Simulation summary

r²SCAN+rVV10 predicts that a single V adatom on Au(100) (remark: this method missed its lab check on barriers) has a hopping barrier along the easiest diffusion direction of 0.867 eV and an activation energy for adatom exchange with a surface atom of 0.227 eV.
RPBE predicts that a single W adatom on the Ru(0001) surface whose outermost layer is one-quarter Pd (remark: not checked against measurements; the added element's arrangement is assumed) has a hopping barrier along the easiest diffusion direction of 1.659 eV.
r²SCAN+rVV10 predicts that an individual Ta adatom on Rh(111) at +3% (tensile) in-plane biaxial strain (remark: not checked against measurements; the slab's magnetism may be an artefact) has a hopping barrier along the easiest diffusion direction of 0.417 eV.
rev-vdW-DF2 predicts that a single Zn adatom on 1L-MoTe₂ (remark: the same calculation in r2SCAN+rVV10 missed its lab check on barriers) has a hopping barrier along the easiest diffusion direction of 0.019 eV.